| Crystal | Symmetry | Theory | n$_{i}$ at 900 K [cm⁻³] |
|---|---|---|---|
| Sb$_{2}$S$_{3}$ | P$\bar{1}$ | r2SCAN + SOC | 1e+15 |
| CaAgSeF | P4/nmm | HSE06 + SOC | 3.4e+14 |